First-principles data

AgSi2As3 [Cc]
functional: DFT-r2SCAN
⟨d⟩ from the Si site to its 4 NNs: 2.389 angstrom